Computed values

At the PBEsol on HSE06 geometries level, cadmium on a lattice site (Cd(Ge)) in alpha-Ge (at the measured lattice, charge 0, spin 1, about C3v symmetry, nucleus: Ge with 4 Ge at 2.45 to 2.46 Å, 3.94 Å from the atom with the most spin, mean of 6 alike) (remark: probably depends on the cell's size; sensitive to the k-mesh) shows a ∫(ρ↑ − ρ↓) dV over the atom's Voronoi cell of 0.028 electrons.